Computed values

GeSi$_{2}$C$_{2}$Sn [Cm] / DFT-PBEsol / shortest distance between two atoms: 1.889 Å
MgZn$_{3}$O$_{4}$ [Cm] / DFT-PBEsol / shortest distance between two atoms: 1.960 Å
SnGe$_{2}$SeTe$_{2}$ [Cm] / DFT-PBE / shortest distance between two atoms: 2.748 Å
InSc$_{2}$BN$_{4}$ [Cm] / DFT-PBEsol / shortest distance between two atoms: 1.472 Å
Li2Au3Sn [C2/m] / DFT-PBE / shortest distance between two atoms: 2.758 Å
TiGeSi [P2$_{1}$/c] / DFT-PBEsol / shortest distance between two atoms: 2.495 Å
CsBSe$_{3}$ [P2$_{1}$/c] / DFT-PBEsol / shortest distance between two atoms: 2.038 Å
MgZn5O6 [C2] / DFT-PBEsol / shortest distance between two atoms: 1.966 Å